Calculated properties

- hexagonal Mo4Al3 (P6/mmm): PET-MAD-S 1.6 (machine-learned potential) bulk modulus K 185 GPa
- Sn3ZnSeTe3 (Amm2): PET-MAD-S 1.6 (machine-learned potential) bulk modulus K 28 GPa
- cubic PdGa2 (Fm-3m): DFT (LDA) bulk modulus K 119 GPa
- trigonal CsNaMg2Sb2 (P-3m1): DFT-HSE06 bulk modulus K 24 GPa